* TiO<sub>2</sub> crystallized in the anatase phase, (001) film at -1% biaxial strain, space group I41/amd, the ideal anatase cell's axes a ≤ b, single domain at 0 K and fixed strain: DFT-PBEsol (remark: the same calculation in r2SCAN+rVV10 missed its lab check) out-of-plane ε<sub>r</sub> between E = −1 and +1 MV/cm 29.5, field-induced polarization perpendicular to the film at 1 MV/cm 2.52 μC/cm², out-of-plane W<sub>st</sub> at 1 MV/cm 1.25 J/cm³
* non-crystalline In–Ga–Zn oxide with [In]:[Ga]:[Zn] = 1:3:2, Ga atom (bonded to 4 O; 3.71 Å from the defect) at an O vacancy holding two H (charge +2; as one H on metal and a hydroxyl; the missing O was bonded to 2 In and 1 Ga; nearest metals Ga at 1.9 Å, In at 2.1 Å, In at 2.2 Å, Ga at 3.2 Å and Ga at 3.2 Å): LAK on r²SCAN geometries (remark: such values missed their lab check; a learned potential made the glass) NQCC C_Q for Ga-71 15.6 MHz
* bare Mo(110) slab, C atom (bonded to H and 2 C; one of 2 alike) of intact adsorbed RuCp2, coverage 0.89 per nm²: RPBE ΔSCF on r²SCAN+rVV10 geometries (remark: its lab check passed, but had no case like this; partly dissociated, with a bond stretched by over 18%) C 1s core-level binding energy (CLBE, Fermi-level reference, aligned to one measured peak) 283.89 eV
* HfO<sub>2</sub>(001) (monoclinic, clean surface), surface O atom (bonded to Hf, and to O of the adsorbate; 0.7 Å above the adsorbate-free surface's top heavy atom) beside reacted O3 (split into O2 (on Hf) and O (on Hf and O)), coverage 0.95 per nm²: r²SCAN+rVV10 (remark: the surface is metastable, as it has a lower form; other products may be lower) O–Hf bond length 2.16 Å, bond length from surface O to adsorbate O 1.32 Å
* isolated neutral Cu–Se atom pair, lowest electronic state found, relative to the separate atoms: scalar-relativistic PBE0 (remark: not checked against measurements) V(r = 2 Å) -2.418 eV
* C15 Al<sub>2</sub>Y, r2SCAN structure: DFT (r2SCAN) ρ₀λ product (constant mean free path approximation) 17.5 ×10⁻¹⁶ Ω m²
* gaseous CH3CH2CH2N(CH3)CH3, 10 Pa in 100 Pa of N2: unimolecular rate theory on ωB97M(2)//PBE0-D3(BJ) (remark: the same calculation in ωB97M-V missed its lab check on main-group rates) log10 of the upper-bound overall first-order rate of one-step unimolecular decomposition in s⁻¹ at 100 °C -25.8, log10 of the upper-bound overall first-order rate of one-step unimolecular decomposition in s⁻¹ at 200 °C -16.1, log10 of the upper-bound overall first-order rate of one-step unimolecular decomposition in s⁻¹ at 300 °C -9.7, log10 of the upper-bound overall first-order rate of one-step unimolecular decomposition in s⁻¹ at 400 °C -5.1, lower bound on the temperature at which the total one-step unimolecular decomposition rate reaches 0.01 s⁻¹ 490 °C
* Ga<sub>2</sub>O<sub>3</sub> (amorphous), one H2O molecule, at one cell's bottleneck, centred 1.86 Å from the nearest atom of the undisturbed glass, closest contact H to O 1.37 Å, at the transition state: r²SCAN+rVV10 (remark: a learned potential made the glass; for the intact gas, which may also react with the glass; the gas reacts beyond the saddle; one of the path's saddles is unconfirmed, so the barrier may be too low) Bader charge q<sub>mol</sub> of the molecule 0.00 e, maximum bond length in the molecule 1.037 Å, largest single-atom displacement of the glass network 0.62 Å, glass deformation energy E<sub>def</sub> 2.00 eV
* bare Cu(111) slab, C atom (bonded to H, 2 C and Ru; one of 4 alike) of intact adsorbed tricarbonyl(1,3-cyclohexadiene)ruthenium, coverage 1.14 per nm²: r²SCAN ΔSCF on r²SCAN+rVV10 geometries (remark: not checked against measurements; at best metastable, as a reacted form is lower; a charge-transfer final state, so the main line may lie higher) core-level C 1s binding-energy shift (relative to C bonded to H, 2 C and Ru in gaseous Ru(chd)(CO)3, 1.43, 1.51 and 2.22 Å from its heavy neighbours, after adding the adsorbate-free surface's work function) -0.52 eV, final-state (screening) part of the C 1s shift (relative to C bonded to H, 2 C and Ru in gaseous Ru(chd)(CO)3, 1.43, 1.51 and 2.22 Å from its heavy neighbours, after adding the adsorbate-free surface's work function) -1.87 eV
* Si (Fd-3m, cubic), H interstitial at the Lomer dislocation, Burgers vector 1/2⟨110⟩, line along ⟨110⟩, glide plane (001), core structure: 5/7 ring, one defect per 15.4 Å of line: DFT (r2SCAN) (remark: this method missed its lab check; the crystal between the cell's cores is strongly sheared) binding energy to the dislocation (positive = attractive) for a mid-gap Fermi level, charge state 0 at the core and +1 in the bulk 0.83 eV, segregation energy to the dislocation for charge state +1, sign chosen so that positive means attraction 0.64 eV, segregation energy to the dislocation for charge state 0, sign chosen so that positive means attraction 1.06 eV
* Al_i in amorphous TaN, relaxed from the largest voids, mean over sites: DFT (r2SCAN) (remark: a learned potential made the glass) Q<sub>B</sub>(Al), relaxed site 2.10 e, atomic volume of Al at its relaxed site from Bader analysis 5.7 Å^3, Al magnetic moment at the energy minimum 0.0 μ_B, nearest-neighbour distance from Al at its equilibrium position 1.89 Å
* adsorbed HF + adsorbed O → adsorbed OH + adsorbed F over Co(0001): rev-vdW-DF2 (remark: not checked against measurements) reaction energy for separately adsorbed reactants and products -0.58 eV
* one xenon atom on suspended defect-free graphene: rev-vdW-DF2 on r²SCAN+rVV10 geometries (remark: r2SCAN+rVV10 missed its lab check on the few such cases measured; bonds of the sheet break open; partly strain, at r2SCAN+rVV10's lattice constant) energy of the penetration transition state with respect to the free gas 19.12 eV, through-plane migration barrier (physisorbed state → TS) 19.27 eV
* gas-phase reaction Ga(NEt2) → Ga(NHEt) + C2H4: ωB97M-V//PBE0-D3(BJ) (remark: not checked against measurements) ΔH(298 K) of reaction 77.9 kJ mol⁻¹, Gibbs free energy of reaction at 298 K and 1 bar 25 kJ mol⁻¹, Gibbs free energy of reaction at 500 K and 1 bar -12 kJ mol⁻¹, Gibbs free energy of reaction at 700 K and 1 bar -48 kJ mol⁻¹
* Zr_W in free-standing monolayer 2H-WTe<sub>2</sub>: r²SCAN+rVV10+SOC (remark: such values missed their lab check) transition level ε(0/-) measured from the VBM 0.35 eV, transition level ε(0/-) measured down from the CBM 0.51 eV, charge-state transition energy E(0/-1) on the absolute vacuum scale -4.24 eV, transition level ε(-/2-) measured from the VBM 0.93 eV, transition level ε(-/2-) measured down from the CBM -0.08 eV, charge-state transition energy E(-1/-2) on the absolute vacuum scale -3.66 eV
* Ti(0001)/w-GaN(0001)/Ti(0001) junction in short circuit, 8 cation planes thick, hcp Ti strained to fit the film, single domain, planes counted from the interface that the polarization points away from: r²SCAN+rVV10 (remark: not checked against measurements; an electrode reconstructed; an interface reacted) cation–anion polar displacement along the film normal in cation plane 7 0.67 Å, cation–anion polar displacement along the film normal in cation plane 8 -1.34 Å
* the reaction Zn(C2H5)* → Zn* + C2H5* on Ru(0001): RPBE//rev-vdW-DF2 (remark: this method puts whole depositions too far uphill) reaction energy for separately adsorbed reactants and products 0.16 eV
* wurtzite Al<sub>0.75</sub>Sc<sub>0.25</sub>N doped with 8.33% B on the cation sites, (0001) film at 0% biaxial strain, one quasi-random Al32Sc12B4N48 cell, uniform polarization reversal through the layered hexagonal structure: r²SCAN+rVV10 (remark: not checked against measurements) polarization switching barrier 206.0 meV per formula unit, energy difference between the reversed and initial states at fixed dopant positions 10.4 meV per formula unit
* gas-phase electron-impact dissociative ionization e + TaH<sub>2</sub>F<sub>2</sub> → TaHF<sub>2</sub>⁺ + H + 2e: B2GP-PLYP-D3(BJ)//ωB97X-D3(BJ) (remark: not checked against measurements) thermochemical onset at 0 K 11.09 eV
* Ta/ε-TaN(10-11) (atomic adlayer, N-terminated substrate), 1.12 nm² cell: r²SCAN+rVV10//rev-vdW-DF2 (remark: not checked against measurements; lies above a mixture of thinner and denser layers in rev-vdW-DF2) mean formation energy per adsorbate under Ta-rich conditions (μ_Ta of the bulk solid) at 3.6 nm⁻² 1.02 eV, mean formation energy per adsorbate under Ta-rich conditions (μ_Ta of the bulk solid) at 5.4 nm⁻² 0.95 eV, mean formation energy per adsorbate under Ta-rich conditions (μ_Ta of the bulk solid) at 7.1 nm⁻² 0.85 eV, mean formation energy per adsorbate under Ta-rich conditions (μ_Ta of the bulk solid) at 8.9 nm⁻² 0.76 eV, mean formation energy per adsorbate under Ta-rich conditions (μ_Ta of the bulk solid) at 10.7 nm⁻² 0.66 eV, mean formation energy per adsorbate under Ta-rich conditions (μ_Ta of the bulk solid) at 12.5 nm⁻² 0.59 eV
* amorphous Al<sub>2</sub>O<sub>3</sub> with 7.2 OH per 100 Å² of surface, reaction EtI → I* + C2H5* (EtI = iodoethane), 1.11 nm² cell: r²SCAN+rVV10 (remark: not checked against measurements; one patch of a glass that a learned potential made; other bonds change too; the slab has a lower form) reaction energy with the products still adsorbed and the surface annealed, referenced to the separated reactants -0.35 eV
* initially clean amorphous InGaZnO<sub>4</sub> with 3.4 adsorbed H atoms per nm², reaction 1/2 H2(g) → H(surface), 1.16 nm² cell: HSE06//r²SCAN+rVV10 (remark: not checked against measurements; a rebuilt layer, which a real surface needn't reach; one patch of a glass that a learned potential made) coverage-averaged reaction energy, 0 → this coverage -0.83 eV
* reactant complex of the gas-phase abstraction WH2Cp2 + Cl → WHCp2 + HCl, doublet: PW6B95-D3(BJ)//ωB97X-D3(BJ) (remark: not checked against measurements; strong spin-orbit coupling is left out) enthalpy relative to the separated reactants at 298 K -162.9 kJ mol⁻¹
* CH<sub>2</sub>CH adsorbed on Rh(111) already carrying 4.0 C adatoms per square nanometre, 1.01 nm² cell: rev-vdW-DF2 net QTAIM charge on the adsorbate -0.11 e, adsorption-induced work function shift Δφ -0.43 eV, highest harmonic vibrational frequency of the adsorbate 2997 cm^-1
* amorphous In-Ga-Zn oxide (In:Ga:Zn = 2:1:1), Zn atom (bonded to 4 O; 3.83 Å from the defect) at an O vacancy (charge 0; the missing O was bonded to 2 In and 1 Ga; nearest metals Ga at 1.6 Å, In at 1.7 Å, In at 2.2 Å, Zn at 3.8 Å and In at 3.9 Å): LAK on r²SCAN geometries (remark: such values missed their lab check; a learned potential made the glass) ⁶⁷Zn quadrupolar coupling constant C_Q -16.8 MHz
* N-doped amorphous In-Ga-O (one N_O, In:Ga = 2:1), at an O site originally bonded to Ga at 1.85 Å, In at 2.07 Å, In at 2.11 Å: DD-PBE0 (remark: a learned potential made the glass; not checked against measurements, and a related check on crystals missed; a single hole may be bound too weakly; one site in one model; may include the glass's own relaxation) correlation energy U 0.68 eV
* H<sub>2</sub> on an initially clean (110) surface of RuAl, coverage 1.00 per nm², intact: rev-vdW-DF2 (remark: the same calculation in r2SCAN+rVV10 missed its lab check; partly dissociated, with a bond stretched by over 18%) ΔE<sub>ads</sub> (negative means binding) -0.78 eV
* dissociation of an isolated H<sub>2</sub>CS molecule into HCS and H⁻ upon capture of a free electron: ωB97M-V//ωB97X-D3(BJ) (remark: not checked against measurements) thermochemical onset at 0 K 3.16 eV
* gas-phase reaction Cr(acac)3 → Cr(acac)2 + acac, acac: acetylacetonato: PBE0-D3(BJ) (remark: not checked against measurements) bond-breaking enthalpy at 298 K 307.4 kJ mol⁻¹, entropy change of the reaction at 298 K and 1 bar 228 J/(mol K)
* aqueous oxidation of the Si-Si bond of Si(SiH3)(NH2)(OH)-SiH3 (a cluster model of silicon with nitrogen) by H2O2, 3 further explicit waters, etchant at 1 mol/L, multistep oxidation: r²SCAN-D4/SMD//B3LYP-D4 (remark: this method missed its lab check; the change with temperature is unreliable) decadic logarithm of the Eyring–Polanyi rate per bond in s⁻¹ at 80 °C with etchant at 1 mol dm⁻³ 5.3
* CHCCH adsorbed on Si-terminated CoSi2(111): r²SCAN+rVV10//rev-vdW-DF2 (remark: the same calculation in rev-vdW-DF2 missed its lab check) energy of formation from CH<sub>4</sub>(g) and H<sub>2</sub>(g) 4.46 eV
* reaction W(CH3C(CH2)(CH3)N)((CH3)3CN)* → W((CH3)3CN)* + CH3C(CH2)(CH3)N* on Si-terminated tetragonal WSi2(112): r²SCAN+rVV10//rev-vdW-DF2 (remark: this method puts whole depositions too far uphill) reaction energy for separately adsorbed reactants and products 0.21 eV